Computed values

PBEsol on r2SCAN geometries run on NbC (Fm-3m), Cd migration by the vacancy mechanism, on Nb's site, paired with a vacancy of Nb (remark: not checked against measurements; the ideal crystal is unstable in this method) finished: E_b(solute–vacancy), with E_b > 0 for attraction = -0.03 eV